Within r2SCAN+SOC, a neutral Pd vacancy in Pt2PdAl [P4/mbm] (32-atom cell) is found to have a density of electronic states g(E) within roughly 0.4 eV on either side of the Fermi level of 0.530 states/eV per atom.
tetragonal Y2Au2Bi [P4/mbm] was studied in HSE (remark: doubtful: it includes the strain energy of another functional's geometry), where its enthalpy of formation equals -0.88 eV atom⁻¹.